Sc6NbAl5 (space group Immm) by DFT-r2SCAN -> largest local spin moment inside an integration sphere 0.77 Bohr magnetons